Q: What does r2SCAN-L give for ZnSnSeTe (P6_3mc)?
A: The average electron effective mass is 0.51 mₑ.

Q: What does optB86b-vdW give for Zn2OS (I-42d)?
A: The average electron effective mass is 0.15 mₑ.